compound	symmetry	method	magnetization M [μB per atom]
TlTaF8	C2/c	r2SCAN+rVV10	0.00